amorphous Ge43S57 by r2SCAN with HSE06's shift (remark: a learned potential made the glass; this method failed a lab check: Tauc gap, between like materials) → computed Tauc gap 1.62 eV
glassy Ge37Se42S21 by r2SCAN+rVV10 (remark: a learned potential made the glass) → mass density ρm 3.877 g/cc, modulus of elasticity 20.1 GPa, average coordination number 2.72, bond length averaged over all bonds 2.344 angstrom, formation energy -0.213 eV per atom
glassy Ge36As29Te35 by r2SCAN with HSE06's shift (remark: a learned potential made the glass) → refractive index n at λ = 1550 nm 4.447
glassy (ZrO2)0.817(Al2O3)0.107(Ta2O5)0.077 by r2SCAN+rVV10 (remark: a learned potential made the glass) → mass density ρm 5.618 g/cc, modulus of elasticity 134 GPa, average cation CN 6.16, bond length averaged over all bonds 2.077 angstrom, formation energy -3.50 eV per atom
glassy (SnO2)0.526(MgO)0.304(In2O3)0.105(Ga2O3)0.064 by r2SCAN+rVV10 (remark: a learned potential made the glass) → mass density ρm 5.805 g/cc, modulus of elasticity 122 GPa, average cation CN 5.44, bond length averaged over all bonds 2.059 angstrom, formation energy -2.03 eV per atom
glassy (In2O3)0.537(ZnO)0.26(Ga2O3)0.089(SnO2)0.114 by r2SCAN (remark: a learned potential made the glass) → static dielectric constant 14.5
glassy (Ta2O5)0.702(HfO2)0.246(Al2O3)0.053 by r2SCAN with HSE06's shift (remark: a learned potential made the glass) → computed Tauc gap 4.86 eV, refractive index n at λ = 633 nm 2.039
glassy Si0.65Al0.35O1.238N0.391 by r2SCAN with HSE06's shift (remark: a learned potential made the glass) → computed Tauc gap 5.89 eV, refractive index n at λ = 633 nm 1.685
glassy (In2O3)0.691(Ga2O3)0.127(ZnO)0.182 by r2SCAN with HSE06's shift (remark: a learned potential made the glass) → refractive index n at λ = 633 nm 2.119
amorphous Zr54Sr40Sc6 oxynitride with 20% N by r2SCAN with HSE06's shift (remark: a learned potential made the glass) → computed Tauc gap 3.81 eV, refractive index n at λ = 633 nm 2.113
glassy (HfO2)0.837(Nb2O5)0.163 by r2SCAN (remark: a learned potential made the glass) → static dielectric constant 20.2
glassy (In2O3)0.183(SnO2)0.343(ZnO)0.249(HfO2)0.225 by r2SCAN+rVV10 (remark: a learned potential made the glass) → mass density ρm 7.137 g/cc, modulus of elasticity 125 GPa, average cation CN 5.58, bond length averaged over all bonds 2.093 angstrom, formation energy -2.15 eV per atom
glassy (ZrO2)0.38(GeO2)0.35(HfO2)0.27 by r2SCAN+rVV10 (remark: a learned potential made the glass) → mass density ρm 6.073 g/cc, modulus of elasticity 109 GPa, average cation CN 5.67, bond length averaged over all bonds 2.027 angstrom, formation energy -2.99 eV per atom
amorphous Fe76B15Zr9 by r2SCAN (remark: a learned potential made the glass) → mass density ρm 7.311 g/cc, average coordination number 12.2, bond length averaged over all bonds 2.563 angstrom, formation energy 0.0203 eV per atom
glassy Sb17Te68S15 by r2SCAN+rVV10 (remark: a learned potential made the glass) → mass density ρm 5.467 g/cc, modulus of elasticity 19.8 GPa, average coordination number 2.39, bond length averaged over all bonds 2.766 angstrom, formation energy 0.0303 eV per atom
glassy (GeO2)0.773(Ta2O5)0.227 by r2SCAN with HSE06's shift (remark: a learned potential made the glass) → computed Tauc gap 5.04 eV, refractive index n at λ = 633 nm 1.827
glassy (SiO2)0.683(La2O3)0.183(MgO)0.098(K2O)0.037 by r2SCAN+rVV10 (remark: a learned potential made the glass) → mass density ρm 3.814 g/cc, modulus of elasticity 70.6 GPa, average cation CN 5.19, bond length averaged over all bonds 2.129 angstrom, formation energy -3.22 eV per atom
glassy (Ta2O5)0.562(TeO2)0.438 by r2SCAN (remark: a learned potential made the glass) → static dielectric constant 20.4
glassy (La2O3)0.58(Nb2O5)0.42 by r2SCAN (remark: a learned potential made the glass) → static dielectric constant 22.7
glassy (In2O3)0.418(HfO2)0.34(SiO2)0.241 by r2SCAN with HSE06's shift (remark: a learned potential made the glass) → refractive index n at λ = 633 nm 1.981
amorphous Ge37As20Se43 by r2SCAN+rVV10 (remark: a learned potential made the glass) → mass density ρm 4.706 g/cc, modulus of elasticity 29.2 GPa, average coordination number 2.92, bond length averaged over all bonds 2.447 angstrom, formation energy -0.0901 eV per atom
glassy Si0.71Y0.29O0.554N0.867 by r2SCAN+rVV10 (remark: a learned potential made the glass) → mass density ρm 3.708 g/cc, modulus of elasticity 160 GPa, average cation CN 4.69, bond length averaged over all bonds 1.970 angstrom, formation energy -2.03 eV per atom
glassy (Al2O3)0.439(TiO2)0.331(HfO2)0.23 by r2SCAN with HSE06's shift (remark: a learned potential made the glass) → computed Tauc gap 4.37 eV, refractive index n at λ = 633 nm 1.942
glassy (Ta2O5)0.58(Nb2O5)0.42 by r2SCAN (remark: a learned potential made the glass) → static dielectric constant 19.4
glassy Si24Sb17Se59 by r2SCAN (remark: a learned potential made the glass) → static dielectric constant 8.26
amorphous Al49Si26Ti13Hf12 oxide by r2SCAN+rVV10 (remark: a learned potential made the glass) → mass density ρm 3.834 g/cc, modulus of elasticity 115 GPa, average cation CN 4.71, bond length averaged over all bonds 1.837 angstrom, formation energy -3.19 eV per atom
glassy (ZnO)0.693(In2O3)0.307 by r2SCAN+rVV10 (remark: a learned potential made the glass) → mass density ρm 6.319 g/cc, modulus of elasticity 103 GPa, average cation CN 4.83, bond length averaged over all bonds 2.079 angstrom, formation energy -1.66 eV per atom
glassy (ZrO2)0.88(HfO2)0.12 by r2SCAN (remark: a learned potential made the glass) → static dielectric constant 28.0
glassy Ge11Te23Se66 by r2SCAN with HSE06's shift (remark: a learned potential made the glass) → refractive index n at λ = 1550 nm 3.110
glassy (ZnO)0.607(Ga2O3)0.113(MgO)0.202(In2O3)0.077 by r2SCAN+rVV10 (remark: a learned potential made the glass) → mass density ρm 5.300 g/cc, modulus of elasticity 100 GPa, average cation CN 4.46, bond length averaged over all bonds 1.996 angstrom, formation energy -1.88 eV per atom
glassy (SiO2)0.5(ZnO)0.39(TiO2)0.11 by r2SCAN+rVV10 (remark: a learned potential made the glass) → mass density ρm 3.437 g/cc, modulus of elasticity 76.6 GPa, average cation CN 4.15, bond length averaged over all bonds 1.795 angstrom, formation energy -2.58 eV per atom
glassy (ZrO2)0.38(HfO2)0.35(TiO2)0.27 by r2SCAN+rVV10 (remark: a learned potential made the glass) → mass density ρm 6.540 g/cc, modulus of elasticity 141 GPa, average cation CN 6.27, bond length averaged over all bonds 2.076 angstrom, formation energy -3.59 eV per atom